{"formula": "SbO(PO4)", "sg": "C2/c, no. 15", "xc": "r2SCAN+rVV10", "magnetic moment [μB per atom]": 0.00}
{"formula": "CaFe4C3", "sg": "P4/mmm, no. 123", "xc": "DFT-r2SCAN", "magnetic moment [μB per atom]": 0.00}
{"formula": "La4NiTi2N7", "sg": "I4mm, no. 107", "xc": "DFT-r2SCAN", "remark": "the magnetic order is undecided", "magnetic moment [μB per atom]": 0.00}
{"formula": "AgClF", "sg": "P41, no. 76", "xc": "DFT-r2SCAN", "magnetic moment [μB per atom]": 0.00}